DFT-r2SCAN run on Ir2PdF9 (#150) finished: shortest Ir–F bond length = 1.93 angstrom, shortest Pd–F bond length = 2.20 angstrom
PBEsol+U run on V2CaSrO6 (#26) finished: C44 = 109 GPa, C55 = 104 GPa, C66 = 84.7 GPa